When cubic Laves phase NpFe2 is calculated with r2SCAN, the interband contribution to ε2 at 3 eV is 20 and the interband contribution to ε2 at 5 eV is 9.0. We ran r2SCAN on calcium nickel gallium silicide (CaNiGaSi) (No. 160) and found that its magnitude of the Ni quadrupole coupling constant is 4.22 MHz, its highest Ni NQR frequency is 2.11 MHz, its Vzz at the Ga nucleus is 1.04 ×10²¹ V/m², its EFG asymmetry parameter η at the Ga site is 0.00, its magnitude of the Ga quadrupole coupling constant is 4.29 MHz and its highest Ga NQR frequency is 2.15 MHz. We ran r²SCAN+rVV10 on C33H20 (No. 82) and found that its electron band mass is 5.00 m₀. When La2Rh4Ge3Si (P-4m2) is calculated with r2SCAN, the Vzz at the La nucleus is 2.56 ×10²¹ V/m², the EFG asymmetry parameter η at the La site is 0.39, the magnitude of the La quadrupole coupling constant is 12.8 MHz, the highest La NQR frequency is 2.69 MHz, the Vzz at the Si nucleus is -2.84 ×10²¹ V/m² and the EFG asymmetry parameter η at the Si site is 0.00. When La5RuTe4 (I4/m) is calculated with r²SCAN+rVV10, the resistivity × MFP, worst axis is 97.2 ×10⁻¹⁶ Ω m². When KPH4 (No. 63) is calculated with HSE06, the calculated minimum direct band gap is 3.39 eV and the calculated energy gap including spin-orbit interaction is 3.14 eV. We ran HSE06 on BaH2Cl4 (Fddd) and found that its calculated band gap Eg is 6.93 eV. We ran r2SCAN on zirconium gallium silicide (Zr5Ga2Si2) (No. 64) and found that its average volume per atom is 19.4 A^3/atom. When intermetallic Ba4PdAg3 (No. 25) is calculated with r2SCAN, the mean Ba Bader volume is 32.7 Å³, the mean Pd Bader volume is 36.0 Å³ and the mean Ag Bader volume is 37.2 Å³. We ran r2SCAN on intermetallic Ca3Cu2Sn3 (No. 63) and found that its real part of the dielectric function at 633 nm is 1.8 and its imaginary part of the dielectric constant at a wavelength of 633 nm is 21. We ran r²SCAN+rVV10 on Ag2ZnGeTe4 (No. 121) and found that its N(EF) including spin-orbit coupling is 0.04 per eV per atom. We ran r²SCAN+rVV10 on C6H6BrCuNO4 (No. 14) and found that its Vzz at the N nucleus is 4.80 ×10²¹ V/m², its EFG asymmetry parameter η at the N site is 0.42, its magnitude of the N quadrupole coupling constant is 2.37 MHz, its highest N NQR frequency is 2.03 MHz, its Vzz at the Cu nucleus is -14.8 ×10²¹ V/m² and its EFG asymmetry parameter η at the Cu site is 0.21.